With HSE06, we obtain for $\mathrm{Nb_{Hf}}$ in monoclinic hafnium oxide (P2$_1$/c, monoclinic) (charge 0, spin 1/2, about C1 symmetry, nucleus: O with 1 Nb at 2.16 Å and 3 Hf at 2.16 to 2.26 Å, 2.16 Å from the atom with the most spin) a principal component of A(¹⁷O) with the smallest absolute value of 4.89 MHz, an oxygen-17 hyperfine interaction tensor eigenvalue with the middle absolute value of 5.76 MHz, a largest-magnitude principal value of the ¹⁷O hyperfine tensor of -5.98 MHz and a core spin-polarisation contribution to A$_{iso}$(¹⁷O) of 1.57 MHz.